- manganese orthotitanate spinel in Fd-3m: LDA (remark: not the ground state; doubtful: it includes the strain energy of another functional's geometry) formation energy per atom -2.33 eV atom⁻¹ [measured: Mn2TiO4 (phase not stated): formation enthalpy = -1750 kJ/mol (298 K)]
- TaNbC2 in R-3m, W_Nb, substituted fraction x = 1/7: PBEsol density of states N(E) averaged over approximately EF ± 0.4 eV 0.344 states/eV per atom
- C54 titanium disilicide, (001) slab, d_slab = 4.3 Å: LDA density of states N(E) averaged over approximately EF ± 0.2 eV 0.784 states/eV per atom
- SiO2 (silica) in P1, H_i^{×}, oxygen-rich, 24 atoms/cell: MACE-MPA-0 (machine-learned potential) ΔEf 2.17 eV